According to ωB97M(2)//PBE0-D3(BJ), the gas-phase reaction TeMe(hmds) → TeMe + hmds (hmds: bis(trimethylsilyl)amido) (remark: not checked against measurements; spin-orbit coupling is treated only roughly) has a BDE_298 of 250.1 kJ/mol.
At the CCSD(T)//PBE0-D3(BJ) level, the gas-phase reaction AlH2(SiH3) → AlH2 + SiH3 (remark: not checked against measurements) shows a BDE_298 of 290.7 kJ/mol.
At the CCSD(T)//PBE0-D3(BJ) level, the gas-phase reaction TaCl4(NiPr2) → TaCl4 + NiPr2 (remark: not checked against measurements) shows a BDE_298 of 318.6 kJ/mol.
At the ωB97M-V//PBE0-D3(BJ) level, the gas-phase reaction Hf(NMe2)3(dmp) → Hf(NMe2)3 + dmp (dmp: 3-dimethylaminopropyl) (remark: not checked against measurements) shows a BDE_298 of 372.1 kJ/mol, a reaction free energy at 298 K and 1 bar of 303 kJ/mol, a reaction free energy at 500 K and 1 bar of 255 kJ/mol and a reaction free energy at 700 K and 1 bar of 208 kJ/mol.
At the CCSD(T)//PBE0-D3(BJ) level, the gas-phase reaction ReCp(CO)2(OH2) → ReCp(CO)(OH2) + CO (remark: not checked against measurements) shows a BDE_298 of 243.9 kJ/mol.
According to CCSD(T)//PBE0-D3(BJ), the gas-phase reaction NbF5(NCMe) → NbF5 + MeCN (NCMe: acetonitrile) (remark: not checked against measurements) has a BDE_298 of 84.9 kJ/mol.
At the ωB97M-V//PBE0-D3(BJ) level, the gas-phase reaction Pt(CO)3(PMe3) → Pt(CO)2(PMe3) + CO (remark: not checked against measurements) shows a BDE_298 of 60.3 kJ/mol, a reaction free energy at 298 K and 1 bar of 10 kJ/mol, a reaction free energy at 500 K and 1 bar of -25 kJ/mol and a reaction free energy at 700 K and 1 bar of -59 kJ/mol.
According to PBE0-D3(BJ), the gas-phase reaction SiH3(NMe2) → SiH3 + NMe2 (remark: not checked against measurements) has a BDE_298 of 354.1 kJ/mol and a reaction entropy at 298 K and 1 bar of 170 J/(mol K).
At the PBE0-D3(BJ) level, the gas-phase reaction CoCp(C2Me2)(CO) → CoCp(C2Me2) + CO (C2Me2: 2-butyne) (remark: this method missed its lab check; a ground state's spin is unsure) shows a BDE_298 of 83.3 kJ/mol and a reaction entropy at 298 K and 1 bar of 178 J/(mol K).
According to PBE0-D3(BJ), the gas-phase reaction Ir(EtCp)(cod) → Ir(cod) + EtCp (cod: 1,5-cyclooctadiene) (remark: not checked against measurements) has a BDE_298 of 465.8 kJ/mol and a reaction entropy at 298 K and 1 bar of 222 J/(mol K).
According to r2SCAN-D4//PBE0-D3(BJ), the gas-phase reaction HfCl3(OAc) → HfCl3 + OAc (remark: not checked against measurements) has a BDE_298 of 510.6 kJ/mol.
According to CCSD(T)//PBE0-D3(BJ), the gas-phase reaction WF6(NCMe) → WF6 + MeCN (NCMe: acetonitrile) (remark: a ligand is only loosely held) has a BDE_298 of 5.4 kJ/mol.